Simulation summary

When bismuth chromium sulfide (Bi4CrS7) (space group C2/m) is calculated with r²SCAN, the magnetisation μ_0M is 0.16 T and the spin polarization at E_F is 90 %.
When VTeSe (space group C2/m) is calculated with r2SCAN+rVV10, the Fermi-level density of states g(E_F) in the presence of SOC is 0.39 per eV per atom.